formula	system	functional	remark	distance from H to the nearest host atom [Å]	coordination number of H
one hydrogen atom introduced into the amorphous Ta₃₆Si₁₄N₅₀ structure	mean over cells, at the highest saddle of the easiest endless path	DFT (r2SCAN)	a learned potential made the glass	1.45	2.3
an extra H atom in amorphous Ti35Al15N50	mean over cells, at the highest saddle of the easiest endless path	DFT (r2SCAN)	a learned potential made the glass	1.57	2.7
an extra H atom in amorphous Pd80Si20	mean over cells, at the highest saddle of the easiest endless path	DFT (r2SCAN)	a learned potential made the glass	1.71	3
an extra H atom in amorphous Ti35Si22N43	mean over cells, at the highest saddle of the easiest endless path	DFT (r2SCAN)	a learned potential made the glass	1.64	3.3
one hydrogen atom introduced into the amorphous Ir₄₅Ta₅₅ structure	strongest binding site per cell, averaged across cells	DFT (r2SCAN)	a learned potential made the glass	1.92	3.7
one hydrogen atom introduced into the amorphous WN structure	strongest binding site per cell, averaged across cells	DFT (r2SCAN)	a learned potential made the glass	1.03	1